* zinc-blende Si0.5Ge0.5, Hg incorporated on the Si sublattice, an ordered alloy, charge +1, spin 3/2, about Td symmetry, nucleus: Si with 4 Ge at 2.40 Å, 6.8 Å from the atom with the most spin, mean of 12 alike, the lower in isotropic coupling's size of 2 such: r²SCAN on HSE06 geometries (remark: the ground state is unsure; probably depends on the cell's size; sensitive to the k-mesh; the isotropic part lacks core polarization) Si-29 contact hyperfine constant 0.11 MHz, anisotropic HF interaction constant b for ²⁹Si (defined by A∥ = a + 2b) -0.14 MHz
* Sb2Te3 (R-3m), tetradymite structure, in tension along [2-1-10], other stresses relaxed: r²SCAN+rVV10 (remark: past the first instability in r2SCAN+rVV10) transverse strain ε_[01-10] under an applied tensile strain of 7.5% -1.9 %, transverse strain ε_[01-10] under an applied tensile strain of 10% -2.7 %, transverse strain ε_[01-10] under an applied tensile strain of 12.5% -3.8 %, transverse strain ε_[01-10] under an applied tensile strain of 13.8% -4.6 %, transverse strain ε_[01-10] under an applied tensile strain of 15% -5.3 %, transverse strain ε_[01-10] under an applied tensile strain of 17.5% -6.5 %
* adjacent Nb_W–C_Se complex in free-standing monolayer 2H-WSe2: r²SCAN+rVV10+SOC (remark: such values missed their lab check) (-1/-2) defect level above the top of the valence band 1.79 eV, (-1/-2) defect level below the bottom of the conduction band -0.38 eV, (-1/-2) charge transition level relative to the vacuum level -3.30 eV
* (100) germanium substrate, originally bare with buckled dimers in a p(2×2) pattern, that has taken up 6.3 × 10¹⁴ HF/cm², recoil ejection of HF from the surface, 0 K, 1.28 nm² cell, one trajectory, 1.415 eV kick of HF as one unit along the outward surface normal, not covalently bound, F outermost: r²SCAN molecular dynamics (remark: may be off, as the trajectory didn't conserve energy well) magnetisation integrated within the HF group's atomic spheres at t = 14.8 fs 0.00 μ_B, magnetisation integrated within the HF group's atomic spheres at t = 29.8 fs 0.00 μ_B, magnetisation integrated within the HF group's atomic spheres at t = 47.8 fs 0.00 μ_B, magnetisation integrated within the HF group's atomic spheres at t = 65.8 fs 0.00 μ_B, magnetisation integrated within the HF group's atomic spheres at t = 86.8 fs 0.00 μ_B, magnetisation integrated within the HF group's atomic spheres at t = 110.8 fs 0.00 μ_B
* alpha-quartz silicon dioxide, Li-C pair (Li_i–C_O), spin-polarized, total moment 2 μB at charge state +1 and 1 μB at charge state 0, not the lowest-energy structure but a metastable one at charge state 0: r2SCAN (remark: the pair isn't bound at some charges; such values missed their lab check) photoluminescence linewidth at 0 K for recombination of a conduction-band electron with the defect in charge state +1 0.70 eV, full width at half maximum of the emission band at 0 K for hole capture at charge 0 0.68 eV
* Ge-substituted anatase TiO2 (I41/amd) ([Ge] = 1.8×10²¹ cm⁻³, 6.25% of Ti sites), periodic charge-neutral doping, pristine r2SCAN lattice constants, SOC not included: TASK on r²SCAN geometries (remark: the same calculation in HSE06 missed its lab check; other states lie between the host-like edges) theoretical Δ(E_C − E_V) on doping for the host-like band edges 0.049 eV
* magnesia, Nb incorporated on the Mg sublattice, charge +2, spin 1/2, about D4h symmetry, nucleus: O with 6 Mg at 2.05 to 2.12 Å, 4.7 Å from the atom with the most spin, mean of 8 alike: HSE06 ¹⁷O principal hyperfine coupling constant (smallest in magnitude) -0.44 MHz, oxygen-17 hyperfine interaction tensor eigenvalue with the middle absolute value -0.46 MHz, oxygen-17 hyperfine interaction tensor eigenvalue farthest from zero -1.16 MHz, core-polarization contribution to the ¹⁷O isotropic hyperfine coupling constant 0.10 MHz
* gallium(III) nitride, Ca-Be pair (Ca_Ga–Be_Ga), net magnetization 1 μB (q = -1), 0 μB (q = -2): r2SCAN (remark: the pair isn't bound at some charges; from an extrapolated curve; such barriers missed their lab check, and real ones can be far lower) ΔE_b for hole capture, q = -2 (classical, from potential energy curves along the configuration coordinate) 0.24 eV
* the gas-phase dissociative electron attachment e⁻ + Zr(NHMe)(NMe2)3 → Zr(NMe2)3⁻ + NHMe: ωB97M-V//ωB97X-D3(BJ) (remark: not checked against measurements) 0 K thermochemical threshold energy 3.92 eV
* zinc-blende ZnS (F-43m), Cu on Zn's site, in the growth that favours it most, with chemical potentials relative to the elements of -0.57 eV for Cu and -1.97 eV for Zn: r²SCAN with HSE06 band edges + a polaron self-interaction correction (remark: not checked against measurements) defect formation energy ΔH_D,q (q = 0, E_F = E_V) 0.27 eV
* dissociation of adsorbed N2H4 into 2 adsorbed NH2 on Ru(0001) with 2.9 preadsorbed PF3 per nm², surface cell area 1.02 nm²: r²SCAN+rVV10//rev-vdW-DF2 (remark: the same calculation in rev-vdW-DF2 missed its lab check on clean surfaces' barriers; any barrier to entering the layer is left out) energy of the activated complex relative to the reactant in the gas phase -1.63 eV
* BiSbTe3 (#10), S incorporated on the Te sublattice, ordered alloy, 2n, first shell of 1 Sb plus 2 Bi averaging 3.04 Å: r²SCAN+rVV10 with HSE06 band edges (remark: this method missed its lab check) sole stable charge state 0.00 e
* amorphous InGaZnO4 with 6.9 OH groups/nm², O atom (in a molecule with no bond to the surface; bonded to C; one of 6 alike) of intact adsorbed W(CO)6, coverage = 0.86/nm2: r²SCAN+rVV10 (remark: one small patch, and a learned potential made the glass; the surface is metastable, as it has a lower form) O-C bond distance 1.14 Å, z − z(top heavy atom of the adsorbate-free surface) 1.9 Å
* beta-silicon nitride (#176), Si-Mg pair (Si_N–Mg_Si), charge -1, on the N site with 3 Si at 1.73 Å, atom: N with 2 Si at 1.63 to 1.64 Å and 1 Mg at 1.94 Å, 1.9 Å from the defect: PBEsol ΔSCF on r²SCAN geometries (remark: such values missed their lab check) N 1s XPS chemical shift vs. the equivalent site in the defect-free crystal -2.26 eV, N 1s XPS chemical shift vs. the mean of all nitrogen sites in the defect-free crystal -2.16 eV
* HF attack on an In(OH)2(H2O)-AsH2 cluster representing InAs with In–As bond rupture in aqueous medium, 6 extra explicit H2O, [etchant] = 1 M, incoming ligand coordinates to the metal first: ωB97M-V/C-PCM//B3LYP-D4 (remark: this method missed its lab check; includes the metal's uptake of water; the metal may hold too few waters) product-complex free energy at 25 °C, referenced to the free reactants -19.6 kJ mol⁻¹
* WSSe/WSSe bilayer (AbA BcB, bottom layer Se-W-S, top layer S-W-Se, both read upward), anion sites in capitals, lowest plane first, at a biaxial strain of -4%: HSE06 on r²SCAN+rVV10 geometries (remark: not checked against measurements) VB splitting at K (top two bands) 50 meV, mean on-site electrostatic potential of the top layer with respect to that of the bottom layer -45.8 mV
* rhombohedral BaTiO3 (R3m), Nb on Ti's site: DD-RSH-CAM d_min(Nb–O), q = +1 1.90 Å, off-center displacement of Nb (charge state +1) 0.10 Å, d_min(Nb–O), q = 0 1.91 Å, off-center displacement of Nb (charge state 0) 0.12 Å
* zinc-blende GaP (F-43m), Ga on P's site, charge -1, spin 1/2, about Cs symmetry, nucleus: P with 4 Ga at 2.35 to 2.41 Å, 3.78 Å from the atom with the most spin, mean of 2 alike: r²SCAN on HSE06 geometries (remark: the isotropic part lacks core polarization) ³¹P Fermi contact hyperfine constant 75.2 MHz, ³¹P anisotropic hyperfine coupling constant b (A∥ = a + 2b) 16.5 MHz
* α-aluminum oxide, Zn-C pair (Zn_Al–C_Al), charge +1, C1 symmetry, local vibrational mode: the 2nd highest of 3: r2SCAN (remark: its lab check passed, but had no case like this) harmonic isotope shift ν(¹³C) − ν(¹²C) for substitution of the defect C atom -40.1 1/cm
* amorphous In-Ga oxide (In:Ga = 1:5), O atom (bonded to 1 In and 3 Ga; 2.37 Å from the defect) at interstitial H (charge -1; as H on metal; nearest metals Ga at 1.7 Å, In at 1.8 Å, Ga at 2.3 Å, In at 2.8 Å and Ga at 3.6 Å): LAK on r²SCAN geometries (remark: such values missed their lab check; a learned potential made the glass; usually not the lowest form at this charge) C_Q (e²qQ/h) of ¹⁷O 2.72 MHz
* aqueous Zr-O scission with Cl⁻ as the etching species (Zr(OH)3-OZr(OH)3 cluster for ZrO2), 3 extra explicit H2O, [etchant] = 1 M, incoming ligand coordinates to the metal first: ωB97M-V/C-PCM//B3LYP-D4 (remark: this method missed its lab check; includes the metal's uptake of water; the metal may hold too few waters; forms with a further bridge, which can be much lower, were left out) Gibbs free energy of the first transition state (Zr-Cl bond formation) relative to the separated reactants at 25 °C -92.9 kJ mol⁻¹
* clean (001) surface of GaAs in the c(4×4)β structure, reaction NH2N(CH3)2(g) → NH2* + N(CH3)2* (dissociative adsorption) at the two atoms of one dimer (bare As and bare As), middle dimer of the dimer group, 1.28 nm² slab cell: r²SCAN+rVV10 (remark: not checked against measurements) adsorption energy before reaction (negative if bound) -0.52 eV
* added nickel atom in borosilicate glass with B:Si = 4:15, charge state q = +1, arithmetic mean over cells: HSE06 on r²SCAN geometries (remark: not checked against measurements; the glass is a bond-switching model) barrier for 10 Å migration out of its deepest site 0.67 eV
* complex of two neighboring N_Se defects, one in each Se plane, in free-standing single-layer 2H-MoSe2: rev-vdW-DF2 (remark: such values missed their lab check) (0/-1) defect level above the top of the valence band 1.30 eV, (0/-1) defect level below the bottom of the conduction band 0.19 eV, (0/-1) charge transition level relative to the vacuum level -4.23 eV, (-1/-2) defect level above the top of the valence band 1.43 eV, (-1/-2) defect level below the bottom of the conduction band 0.06 eV, (-1/-2) charge transition level relative to the vacuum level -4.10 eV
* tin-doped tetragonal-phase Hf0.5Zr0.5O2 (P42/nmc), doping level 6.25% of cation sites, lattice-matched to the polar phase's (111) plane under +2% biaxial strain, own minimum-energy orientation, cation disorder from a single Hf15Zr15Sn2O64 SQS: r2SCAN (remark: not checked against measurements; the tetragonal cell is distorted, and is tetragonal only on average) min(a_pc, b_pc, c_pc) 5.097 Å, pseudocubic lattice parameter b_pc, with a_pc ≤ b_pc ≤ c_pc 5.113 Å, longest pseudocubic lattice constant 5.267 Å
* the reaction Si2Cl6* → SiCl2SiCl3* + Cl* on Si-terminated CoSi2(111) precovered with 1.8 PF3 per nm², 1.12 nm² cell: harmonic transition-state theory on rev-vdW-DF2 (remark: this method missed its lab check on clean surfaces' barriers; may be too fast, as any rise to the separated fragments isn't counted) log10(k_f/s⁻¹) at 200 °C 0.7, log10(k_f/s⁻¹) at 300 °C 2.8, log10(k_f/s⁻¹) at 400 °C 4.2, log10 of the reactive uptake coefficient at 300 °C, excluding site blocking by the layer -9.2
* a Ga dangling bond (backed by three N) near the interface of SiO2 on the polar faces of Al0.25Ga0.75N, 0.6 Å into the Al0.25Ga0.75N from interface 1, the metal face, (0001), of Al0.25Ga0.75N against SiO2, total charge 0, reaction: among the atoms of Ga-H + HF, a step that breaks Ga-H and O-H and forms Al-F, Ga-O, Ga-O and H-H: HSE06 (remark: one path at one site in one model; a more direct path may be much lower; may include a change elsewhere in the stack; more than one step, with one saddle converged; not checked against measurements) activation barrier in the forward direction 0.88 eV, reverse reaction barrier 0.28 eV
* a-In-Zn-O (cation ratio In:Zn = 5:1), In atom (bonded to 6 O; 2.96 Å from the defect) at interstitial H (charge -1; as H on metal; nearest metals In at 1.8 Å, In at 1.9 Å, In at 3.0 Å, In at 3.5 Å and Zn at 3.6 Å): HSE06 on r²SCAN geometries (remark: such values missed their lab check, which had only other elements; a learned potential made the glass; usually not the lowest form at this charge) C_Q (e²qQ/h) of ¹¹⁵In -242 MHz
* Ta4N3 (#139), carbon trapped by the nitrogen vacancy, energetically preferred inequivalent N site, C surrounded by 6 Ta, with vacancy formation, relative to diamond and elemental N: r²SCAN+rVV10 on rescaled r²SCAN geometries (remark: not checked against measurements) energy of solution ΔE_sol (ZPE not included) 1.01 eV
* amorphous mixed oxide of indium, gallium and zinc in the atomic proportions 2:1:3, O atom (neighbours Ga at 1.91 Å (which has 5 O), Zn at 2.07 Å (4 O), Zn at 2.08 Å (5 O), In at 2.31 Å (6 O), In at 2.43 Å (6 O)), no defects, quench no. 6, restructured to lower energy, spectral broadening 1 eV, energy calibration based on the experimental peak position of ZnO: r²SCAN with half a core hole (remark: such values missed their lab check; a learned potential made the glass) leading-edge position of the O K-edge XAS at σ_abs = 0.25 Mb 531.67 eV, O K-edge XAS centroid (528–548 eV) 539.09 eV, 1st peak energy in O K-XANES (of 3 peaks) 533.2 eV, photon energy of O K-edge absorption peak 2 of 3 538.0 eV, O K-edge XANES peak position (peak 3 of 3) 540.9 eV
* reaction ZrCp2Cl2(g) + 2 SiH3N(CH3)2(g) → ZrSi2(s) + 6 C2H4(g) + 2 HCN(g) + 2 HCl(g): rev-vdW-DF2 (remark: this method missed its lab check, putting depositions too far uphill) reaction energy (electronic) 8.33 eV, Δ_rG at 200 °C, p_i = 1 bar for every gas 2.88 eV, Δ_rG at 300 °C, p_i = 1 bar for every gas 1.81 eV, Δ_rG at 400 °C, p_i = 1 bar for every gas 0.76 eV
* the aqueous cleavage of the Si-N bond of Si(NH2)2(OH)-NH2 (a cluster model of silicon nitride) by water (helped by NH3), 3 further explicit waters, etchant at 1 mol/L, direct path with no adduct: ωB97M-V/C-PCM//B3LYP-D4 (remark: this method missed its lab check) relative Gibbs energy of the pre-reactive complex (25 °C, separated reactants as zero) 26.8 kJ mol⁻¹, ΔG(separated reactants → TS, 25 °C) for concerted Si–O formation, Si–N cleavage and H transfer 72.2 kJ mol⁻¹, product-complex free energy at 25 °C, referenced to the free reactants -28.1 kJ mol⁻¹